r²SCAN+U gives Zn15CoV16O48 (space group P1) a mass density of 5.13 g/cm^3 and an energy relative to competing phases of 19 meV/atom.
DFT (r2SCAN) gives LiPd6Pb (space group Fm-3m) a calculated band-gap energy of 0.0 eV.
DFT (r2SCAN) predicts that La2ZnNiO6 (space group R-3) has a calculated band-gap energy of 1.3 eV.
DFT (r2SCAN) gives the (110) facet of Ba3BiRu2O9 (space group C2/c) a surface energy per unit area of 0.7 J m-2.